Formula; Space group; Case; Method; Theoretical band-gap energy [eV]
MgScAg₂; P4/mmm, #123; cell parameters taken from MgYAg₂; HSE06; 0.0
HgMgS₂; R3m, #160; -; HSE06@PBE; 1.7
Cs2SiF2Br2Cl2; Fmmm; -; r2SCAN; 4.3
NaH₆PO₆; P2₁2₁2₁, #19; at a pressure of 7.5 GPa; PBEsol; 5.8
Na2ZnSnTe4; I-4; -; MS2; 1.6
InAl₃STe₅; Cm, #8; cell parameters taken from InSb₃STe₅; HSE06; 1.4
cubic double perovskite Sr₂AlNbO₆; -; +2.4% strain applied along the [111] axis; HSE06; 4.5
Sn₂Si₄C₅Ge; Pmm2, #25; at a pressure of 10 GPa; HSE06; 0.0
Zr₃Pt₂Si₄; C2/m, #12; biaxial ε∥ = +1.5%, (010) plane; HSE06; 0.0
Li2CdSTe; P3m1; +3% biaxial strain in the (0001) plane; DD-RSH-CAM; 2.7
Cd4SSe3; Pmm2; on the lattice of Hg4SSe3; GW (G₀W₀@PBE); 1.2
C₂H₆N₄Se₂; P2₁/c, #14; -; r2SCAN+rVV10; 1.5
TiRhP; Pnma, #62; cell parameters taken from ZrRhP; OFR2; 0.0
Ce₂PdPt₅Al₄; Cmmm, #65; cell parameters taken from Ca₂PdPt₅Al₄; HSE06; 0.0
ZrScGa₄; P6/mmm, #191; -; HSE12; 0.0
MnAu4Mg3; I4/mmm; +2.25% biaxial strain in the (001) plane, other dimensions held; PBEsol+DMFT; 0.0